First-principles data

When a Si atom (bonded to 2 C and 2 Cl) of gaseous dichlorodimethylsilane (SiMe2Cl2) (isolated-molecule calculation) is calculated with r²SCAN+rVV10, the silicon–carbon bond length is 1.85 angstrom and the silicon–chlorine bond length is 2.06 angstrom. We ran HSE06-D3(BJ)//r²SCAN+rVV10 on the etch step (*O)2SiF2 + CF2(g) → (*O)SiF2-CF2-*O (CF2 inserting into the Si-O back bond) on α-quartz SiO2(0001) surface with 9.7 geminal OH groups per nm² (in-plane cell area of 1.44 nm²) and found that its calculated gap between the highest occupied and lowest unoccupied levels of the thin slab before reaction, including surface states is 7.41 eV, its vacuum-referenced highest occupied eigenvalue of the slab prior to the step is -9.11 eV, its E_LUMO (slab, before reaction, vs. vacuum) is -1.70 eV, its calculated thin-slab bandgap (transition state, surface states included) is 6.89 eV and its calculated energy gap E_g of the thin slab with its surface states after reaction, before product desorption is 7.38 eV. When O vacancy close to the Ge(001)/Al2O3 interface (interface 1: Al2O3/top Ge(001) face, depth into amorphous Al2O3: 1.4 Å, site coordination: 1 Al + 1 Ge) is calculated with HSE (remark: one site in one model), the net spin magnetic moment in charge state 0 is 0.00 Bohr magnetons and the shortest Ge–Al separation across the vacancy, charge state 0 is 4.76 angstrom. We ran r²SCAN with semicore states on an O atom (bonded to 1 In and 2 Ga at 1.85 to 2.22 Å) in amorphous oxide with a metal composition of In:Ga:Zn = 1:3:2 (quenched, defect-free, sample ID 2) (remark: such values missed their lab check; a learned potential made the glass) and found that its ¹⁷O quadrupole coupling C_Q (eQV_zz/h) is 4.95 MHz.